Calculated properties

Q: What does transition-state theory on HSE06-D3(BJ)//r²SCAN+rVV10 give for the reaction O-H* + Hf(NMe2)4 → O-Hf(NMe2)3* + HNMe2 (Hf(NMe2)4 = tetrakis(dimethylamido)hafnium) at a full inhibitor layer of pivalic acid (bound by tBuCOOH + OH* → C5H9O2* + H2O; 3.3 per nm²) on amorphous HfO2 surface bearing 6.7 OH groups per nm² (1.19 nm² slab cell, gas phase at 10 Pa) (remark: not checked against measurements; a surface atom is drawn up, over an unknown barrier; an unconfirmed saddle; one patch of a glass that a learned potential made; with estimated vibrations)?
A: The log10 of the net rate per site in s⁻¹, ignoring competing reactions (150 °C) is -28.9, the log10 of the net rate per site in s⁻¹, ignoring competing reactions (250 °C) is -24.5 and the log10 of the net rate per site in s⁻¹, ignoring competing reactions (350 °C) is -21.4.

Q: What does transition-state theory on rev-vdW-DF2//r²SCAN+rVV10 give for the reaction MoCl5 → MoCl4* + Cl* at a full inhibitor layer of butanal (bound by butanal → C4H7O* + ½ H2; 5.9 per nm²), less one molecule per cell, on clean Mo(110) surface (1.54 nm² slab cell, gas phase at 10 Pa) (remark: not checked against measurements; each molecule is taken to wait as the bound ion; from a constrained structure, not a true saddle; other bonds change too; the adsorbed precursor is ionized, so this holds only at about one per cell; the inhibitors move aside, over an unknown barrier; the product can fall back, so it assumes a further step that takes 1 s; the top may be a constrained point on the way into the layer; with estimated vibrations)?
A: The log10 of the net rate per site in s⁻¹, ignoring competing reactions (250 °C) is -1.6, the log10 of the net rate per site in s⁻¹, ignoring competing reactions (400 °C) is -1.4 and the log10 of the net rate per site in s⁻¹, ignoring competing reactions (550 °C) is -2.4.

Q: What does transition-state theory on r²SCAN+rVV10 give for the reaction O-H* + MoCl5 → O-MoCl4* + HCl at a full inhibitor layer of aniline (bound by aniline + OH* → C6H6N* + H2O; 4.2 per nm²) on Cu2O(100) with 5.6 bridging OH/nm² (model of native copper oxide) (1.43 nm² slab cell, gas phase at 10 Pa) (remark: not checked against measurements; the adsorbed precursor is ionized, so this holds only at about one per cell; with estimated vibrations)?
A: The log10 of the net rate per site in s⁻¹, ignoring competing reactions (250 °C) is -11.9, the log10 of the net rate per site in s⁻¹, ignoring competing reactions (400 °C) is -9.3 and the log10 of the net rate per site in s⁻¹, ignoring competing reactions (550 °C) is -7.5.

Task: estimate the transition-state theory on optB88-vdW//r²SCAN+rVV10 result for the reaction [C6H6N]* + Ru(dmbd)(CO)3 → [C6H6N]Ru(dmbd)(CO)2* + CO (Ru(dmbd)(CO)3 = tricarbonyl(2,3-dimethylbutadiene)ruthenium) at a full inhibitor layer of aniline (bound by aniline → C6H6N* + ½ H2; 1.9 per nm²) on clean Ru(0001) surface (1.57 nm² slab cell, gas phase at 10 Pa) (remark: not checked against measurements; from a constrained structure, not a true saddle; the product can fall back, so it assumes a further step that takes 1 s; with estimated vibrations).
Answer: log10 of the net rate per site in s⁻¹, ignoring competing reactions (150 °C) 0.0, log10 of the net rate per site in s⁻¹, ignoring competing reactions (250 °C) -0.6 and log10 of the net rate per site in s⁻¹, ignoring competing reactions (350 °C) -1.7

Q: What does transition-state theory on r²SCAN+rVV10 give for the reaction O-H* + HfI4 → O-HfI3* + HI at a full inhibitor layer of acetic acid (bound by AcOH + OH* → C2H3O2* + H2O; 3.4 per nm²), less one molecule per cell, on amorphous SiO2 surface bearing 4.1 OH groups per nm² (1.45 nm² slab cell, gas phase at 10 Pa) (remark: not checked against measurements; an unconfirmed saddle; one patch of a glass that a learned potential made; the separated products may be too high; the slab has a lower form; with estimated vibrations)?
A: The log10 of the net rate per site in s⁻¹, ignoring competing reactions (150 °C) is 4.0, the log10 of the net rate per site in s⁻¹, ignoring competing reactions (250 °C) is 3.9 and the log10 of the net rate per site in s⁻¹, ignoring competing reactions (350 °C) is 3.9.

Task: estimate the transition-state theory on ωB97M-V//r²SCAN+rVV10 result for the reaction CHO2* + H2O → HCOOH + OH* at a full inhibitor layer of HCOOH (bound by HCOOH + NH2* → CHO2* + NH3; 4.3 per nm²) on amorphous Si3N4 with 4.3×10¹⁴ cm⁻² NH2 and 4.3×10¹⁴ cm⁻² NH (1.16 nm² slab cell, gas phase at 10 Pa) (remark: r2SCAN+rVV10 missed its lab check on layers' densities and losses; its edge-sharing tetrahedra may be unusually reactive; one patch of a glass that a learned potential made; the loss may only thin the layer; the slab has a lower form).
Answer: log10 of the net rate per site in s⁻¹, ignoring competing reactions (150 °C) -4.4, log10 of the net rate per site in s⁻¹, ignoring competing reactions (250 °C) -3.6, log10 of the net rate per site in s⁻¹, ignoring competing reactions (350 °C) -3.0 and log10 of the net rate per site in s⁻¹, ignoring competing reactions (450 °C) -2.6

Q: What does transition-state theory on rev-vdW-DF2//r²SCAN+rVV10 give for the reaction acetone → C3H5O* + H* (as an enolate) on amorphous Al2O3 surface bearing 7.2 OH groups per nm² (1.11 nm² slab cell, gas phase at 10 Pa) (remark: this method missed its lab check on sticking probabilities; a lower path may exist; includes a surface proton's move; one patch of a glass that a learned potential made; other bonds change too; the product can fall back, so it assumes a further step that takes 1 s; the slab has a lower form; with estimated vibrations)?
A: The log10 of the net rate per site in s⁻¹, ignoring competing reactions (150 °C) is -9.9, the log10 of the net rate per site in s⁻¹, ignoring competing reactions (250 °C) is -10.9, the log10 of the net rate per site in s⁻¹, ignoring competing reactions (350 °C) is -11.6 and the log10 of the net rate per site in s⁻¹, ignoring competing reactions (450 °C) is -12.1.

Task: estimate the transition-state theory on optB88-vdW//r²SCAN+rVV10 result for the reaction [I]* + Ru(EtCp)2 → EtCp* + [I]Ru(EtCp) (Ru(EtCp)2 = bis(ethylcyclopentadienyl)ruthenium) at a full inhibitor layer of iodoethane (bound by EtI → C2H5* + I*; 2.7 per nm²) on bare Cu(111) (1.48 nm² cell, gas at 10 Pa) (remark: not checked against measurements; no saddle was found; the products lie above the transition state; with estimated vibrations).
Answer: log10 of the net rate per site in s⁻¹, ignoring competing reactions (150 °C) -32.2, log10 of the net rate per site in s⁻¹, ignoring competing reactions (250 °C) -25.5 and log10 of the net rate per site in s⁻¹, ignoring competing reactions (350 °C) -20.9

Task: estimate the transition-state theory on optB88-vdW//r²SCAN+rVV10 result for the reaction [C6H5N]H* + Hf(NMe2)4 → [C6H5N]Hf(NMe2)3* + HNMe2 (Hf(NMe2)4 = tetrakis(dimethylamido)hafnium) at a full inhibitor layer of aniline (bound by aniline + OH* → C6H6N* + H2O; 3.6 per nm²) on wurtzite CoO(0001) with 5.7 bridging OH per nm² (a model of cobalt's native oxide) (1.40 nm² cell, gas at 10 Pa) (remark: not checked against measurements; this method nearly closes the oxide's gap; with estimated vibrations).
Answer: log10 of the net rate per site in s⁻¹, ignoring competing reactions (150 °C) -25.1, log10 of the net rate per site in s⁻¹, ignoring competing reactions (250 °C) -21.7 and log10 of the net rate per site in s⁻¹, ignoring competing reactions (350 °C) -19.4

Task: estimate the transition-state theory on ωB97M-V//r²SCAN+rVV10 result for the reaction Ru(tmm)(CO)3 → Ru(tmm)(CO)2* + CO (Ru(tmm)(CO)3 = tricarbonyl(trimethylenemethane)ruthenium) at a full inhibitor layer of ethanol (bound by EtOH + OH* → C2H5O* + H2O; 4.1 per nm²) on amorphous TiO2 surface bearing 4.1 OH groups per nm² (1.46 nm² slab cell, gas phase at 10 Pa) (remark: not checked against measurements; one patch of a glass that a learned potential made; with estimated vibrations).
Answer: log10 of the net rate per site in s⁻¹, ignoring competing reactions (150 °C) -14.8, log10 of the net rate per site in s⁻¹, ignoring competing reactions (250 °C) -12.2 and log10 of the net rate per site in s⁻¹, ignoring competing reactions (350 °C) -10.3

Q: What does transition-state theory on optB88-vdW//r²SCAN+rVV10 give for the reaction SiMe3(NHSiMe3) → SiMe3* + NHSiMe3* (SiMe3(NHSiMe3) = hexamethyldisilazane) on clean TiN (100) facet (1.16 nm² slab cell, gas phase at 10 Pa) (remark: r2SCAN+rVV10 missed its lab check on sticking probabilities; crowded by its periodic images; the product can fall back, so it assumes a further step that takes 1 s)?
A: The log10 of the net rate per site in s⁻¹, ignoring competing reactions (150 °C) is -8.2, the log10 of the net rate per site in s⁻¹, ignoring competing reactions (250 °C) is -7.3, the log10 of the net rate per site in s⁻¹, ignoring competing reactions (350 °C) is -7.5 and the log10 of the net rate per site in s⁻¹, ignoring competing reactions (450 °C) is -8.2.

Task: estimate the transition-state theory on rev-vdW-DF2//r²SCAN+rVV10 result for the reaction Hf(NEtMe)4 → Hf(NEtMe)3* + NEtMe* (Hf(NEtMe)4 = tetrakis(ethylmethylamido)hafnium) at a full inhibitor layer of acetylacetone (enol) (bound by Hacac → C5H7O2* + ½ H2; 2.7 per nm²) on clean W(110) surface (1.48 nm² slab cell, gas phase at 10 Pa) (remark: not checked against measurements; from a constrained structure, not a true saddle; the final products' energy is unknown; with estimated vibrations).
Answer: log10 of the net rate per site in s⁻¹, ignoring competing reactions (150 °C) -74.2, log10 of the net rate per site in s⁻¹, ignoring competing reactions (250 °C) -61.4 and log10 of the net rate per site in s⁻¹, ignoring competing reactions (350 °C) -52.6